With TASK, we obtain for an In vacancy near the Al2O3/cation-terminated In0.5Ga0.5As(001) interface (0.3 Å in from the Al2O3-covered, cation-terminated bottom (001) surface of In0.5Ga0.5As, interface 2, site coordinated to 2 As and 3 O) (remark: one site in one model; a metastable level in HSE06; includes a wider rearrangement of the stack; the same calculation in HSE06 missed its lab check) a transition level above valence band of In0.5Ga0.5As (-2/-3) of 0.71 eV.

With HSE06, we obtain for an In vacancy near the interface of pseudomorphic In0.5Ga0.5As on InP(001) (6.7 Å into the InP from interface 1, at a site bonded to 4 P) (remark: one site in one model; one charge is only metastable; the defect moves or rebonds away from this site; not converged with the cell's size; this method missed its lab check) a transition level above valence band of In0.5Ga0.5As (0/-1) of 0.78 eV, a transition level below conduction band of In0.5Ga0.5As (0/-1) of -0.27 eV, a transition level above valence band of InP (0/-1) of 1.24 eV and a transition level below conduction band of InP (0/-1) of 0.08 eV.